First-principles data

r²SCAN + Landauer transport gives Ni substituting for Si at the (110) twin boundary in MnP-type NiSi (2.94 solute atoms per nm²) (remark: this method missed its lab check on pure metals' clean boundaries; may not be converged) a segregation-induced change in GB specific resistance of 0.39 fΩ m², a Sharvin-corrected specific resistance of 1.56 fΩ m², a mean electron reflection probability of 48.5 % and a Landauer conductance divided by cross-sectional area of 0.3113 ×10¹⁵ S/m². LAK on r²SCAN geometries predicts that a Zn atom (bonded to 4 O; 3.31 Å from the defect) at an O vacancy (charge +2; the missing O was bonded to 2 In and 2 Ga; nearest metals Ga at 2.2 Å, In at 2.3 Å, Ga at 2.3 Å, In at 2.7 Å and Zn at 3.0 Å) in non-crystalline InGaZnO<sub>4</sub> (remark: such values missed their lab check; a learned potential made the glass; includes a lasting rearrangement of the glass) has a ⁶⁷Zn quadrupole coupling C_Q (eQV_zz/h) of -15.0 MHz. transition-state theory on ωB97M-V//r²SCAN+rVV10 predicts that the reaction [C2H2N3]* + HfCl4 → Cl* + [C2H2N3]HfCl3 at a full inhibitor layer of 1,2,4-triazole (bound by triazole + NH2* → C2H2N3* + NH3; 3.4 per nm²), less one molecule per cell, on a-Si<sub>3</sub>N<sub>4</sub> surface bearing 4.3 NH<sub>2</sub> groups and 4.3 NH groups per nm² (1.16 nm² cell, gas at 10 Pa) (remark: not checked against measurements; from a constrained structure, not a true saddle; its edge-sharing tetrahedra may be unusually reactive; one patch of a glass that a learned potential made; the slab has a lower form; with estimated vibrations) has a log10 of the site-normalized net reaction rate in s⁻¹ at 150 °C, with competing channels neglected of -14.4, a log10 of the site-normalized net reaction rate in s⁻¹ at 250 °C, with competing channels neglected of -9.1 and a log10 of the site-normalized net reaction rate in s⁻¹ at 350 °C, with competing channels neglected of -5.6. RPBE//rev-vdW-DF2 gives the dissociation of adsorbed SiICH<sub>2</sub>CHCH<sub>2</sub> into adsorbed CH<sub>2</sub>CHCH<sub>2</sub> and SiI on the Si-terminated CoSi<sub>2</sub>(111) surface an E<sub>a</sub> from the adsorbed reactant of 1.17 eV.